Simulation summary

| formula | symmetry | case | method | remark | result |
|---|---|---|---|---|---|
| wurtzite AlN | P63mc | Ti on Al's site next to Zn on Al's site, charge +1, spin 1/2, about Cs symmetry, nucleus: Ti with 4 N at 1.89 to 1.93 Å, part of the defect, 4.95 Å from the atom with the most spin | HSE06 | transition-metal guests' couplings missed their lab check | principal titanium-47 hyperfine parameter closest to zero -1.83 MHz; intermediate-magnitude principal value of the ⁴⁷Ti hyperfine tensor -1.96 MHz; principal titanium-47 hyperfine parameter of greatest magnitude -2.50 MHz; core correction A1c to the isotropic ⁴⁷Ti HFCC 0.05 MHz |
| MoO2Br2* + H* → MoO2Br* + HBr* on Mo/Si-terminated tetragonal MoSi2(110) | - | - | r²SCAN+rVV10//rev-vdW-DF2 | this method puts whole depositions too far uphill | reaction energy E_rxn, non-interacting separate adsorbates 1.42 eV |
| Q³ α-cristobalite SiO2(101) surface (4.9 SiOH nm⁻²) | - | band of the O-H stretch of weakly hydrogen-bonded OH bonded to Si (the lower in wavenumber of 2 such; 2 modes per cell) at the reacting site before the step O-H* + SiMe2(NMe2)2 → O-SiMe2(NMe2)* + HNMe2, supercell cross-section 1.6 nm² | rev-vdW-DF2 | not checked against measurements | IR intensity per cell from the dynamic dipole normal to the surface 33 km/mol |
| reaction Ru(chd)(CO)3* → Ru(chd)(CO)2* + CO* on Ru(0001) precovered with 7.5 CO per nm² | - | 1.59 nm² cell, chd: 1,3-cyclohexadiene | harmonic transition-state theory on RPBE//rev-vdW-DF2 | may be too fast, as any rise to the separated fragments isn't counted; the reactant is unbound in this method, so this means little | 200 °C forward rate constant, log10(k/s⁻¹) 10.3; 300 °C forward rate constant, log10(k/s⁻¹) 10.9; 400 °C forward rate constant, log10(k/s⁻¹) 11.3 |
| reaction Rh(MeCp)(chd)(g) + 3/2 O3(g) → Rh(s) + cyclo[C(CH2)CHCHCHCH](g) + C6H6(g) + 3/2 O2(g) + 3/2 H2O(g) | - | chd: 1,3-cyclohexadiene | r²SCAN+rVV10//rev-vdW-DF2 | this method missed its lab check, putting depositions too far uphill | electronic contribution to the reaction energy -5.01 eV; reaction free energy at 200 °C with each gas at 1 bar -6.94 eV; reaction free energy at 300 °C with each gas at 1 bar -7.32 eV; reaction free energy at 400 °C with each gas at 1 bar -7.70 eV |
| Si-I | - | Zn_Si-Cr_i pair, most stable configuration of each charge state | DD-r²SCAN | - | minimum principal component of the elastic dipole tensor for q = 0 (positive = expansive) 1.7 eV; intermediate principal elastic dipole component, charge 0 (sign convention: positive = expansive) 5.4 eV; elastic dipole tensor, max. principal value (q = 0, > 0 for expansion) 8.6 eV |
| amorphous ternary oxide containing indium and zinc in a mole ratio of 1 to 1 | - | H atom (neighbours Zn at 1.60 Å (which has 3 O), Zn at 1.71 Å (3 O); nearest O at 2.83 and 2.91 Å) at an O vacancy holding one H (charge +1; as H on metal; the missing O was bonded to 1 In and 2 Zn; nearest metals Zn at 1.8 Å, Zn at 1.9 Å, In at 2.4 Å, In at 3.4 Å and Zn at 3.5 Å) | LAK on r²SCAN geometries | such values missed their lab check, which had only other elements; a learned potential made the glass | ²H quadrupole coupling constant C_Q 0.065 MHz; electric field gradient asymmetry parameter 0.50 |
| hydroxylated (-111)-oriented monoclinic HfO2 surface with 2.3 × 10¹⁴ terminal and 2.3 × 10¹⁴ bridging OH per cm² | - | band of the Hf-O stretch of O bonded to three Hf and Si (one mode per cell) at the reacting site after the step O-H* + Si(nPr)Cl3 → O-Si(nPr)Cl2* + HCl, supercell cross-section 1.3 nm² | r²SCAN+rVV10 | the product may have lower forms; less sure, as it couples to atoms that were held | relative weight of the specified vibration in the band 51 % |
| vacancy-compensated Ba-doped Hf0.5Zr0.5O2 in the antipolar Pbca structure, 3.12% Ba on cation sites, 1.56% V_O on O sites | - | in-plane lattice fixed to the polar phase's (111) plane at +3% biaxial strain, most stable orientation of this phase, one Zr16Hf15BaO63 special quasirandom structure | r2SCAN | not checked against measurements | total energy difference with respect to the Pca2_1 ferroelectric film 6.2 meV per formula unit |
| IrAl3 | P6_3/mmc, #194 | cleavage fracture on (0001) planes, structure type: Na3As | r2SCAN | this method missed its lab check; r2SCAN probably overstates the clean faces' magnetism; may depend on the slab's thickness; leaves out plastic flow and lattice trapping | Griffith critical stress intensity factor K_Ic 0.83 MPa m^0.5 |
| wurtzite GaN co-doped with Sr (4.17% of cation sites) and Ge (4.17% of cation sites) | - | no applied stress, one SQS realization with cell contents Ga44Sr2Ge2N48 | r²SCAN+rVV10 | - | volume per cation site 23.20 Å³; ratio of lattice constants c/a 1.627; mean u parameter 0.3770 |
| rhombohedral LaAlO3 | - | Bi on Al's site, in its lowest form at each charge | DD-r²SCAN | rough, as the host's stress is far from linear; not checked against measurements | V_rel (q = +2, EF = VBM) 19.0 Å³; relaxation volume in charge state +2 with the Fermi level at the conduction band minimum 16.4 Å³; ∂E^f/∂ε_biax, (001) plane, tensile ε > 0, q = +2, EF = VBM -424 meV/%; ∂E_form/∂ε for [100] uniaxial loading with free lateral relaxation, tensile strain positive, charge +2, Fermi energy at the VBM -100 meV/% |